According to RPBE ΔSCF on r2SCAN+rVV10 geometries, a surface Mo atom (bonded to 10 Mo, and to 2 C and Ru of the adsorbate; 0.1 Å below the adsorbate-free surface's top heavy atom) beside intact adsorbed tricarbonyl(2,3-dimethylbutadiene)ruthenium on uncovered (110) face of molybdenum (coverage 0.89 per nm²) (remark: its lab check passed, but had no case like this; at best metastable, as a reacted form is lower) has a BE(Mo 3d5/2) relative to the Fermi edge with single-line experimental calibration of 227.47 eV and an EB(Mo 3d5/2) − EB(substrate Mo 3d5/2) of -0.42 eV.